Simulation summary

compound, space group, functional, result
P2SiSr, C2/c, DFT (r2SCAN), CBM effective mass 0.40 m0
BiCu6O8Br, Fm-3m, hybrid DFT (HSE06), calculated VBM–CBM gap 1.04 eV